Computed values

scheelite strontium tungsten oxide (space group I41/a, no. 88) by HSE06+D3 => magnetic moment 0.00 μB/atom
Tl4ZrS4 (space group P-1) by r2SCAN+rVV10 => magnetic moment 0.00 μB/atom